Crystal; Space group; Case; Theory; Remark; Substitution energy [eV]
InGa3S4; P3m1; I substituting for S (site 3 of 4), 1 in 16; rev-vdW-DF2; doubtful; 1.4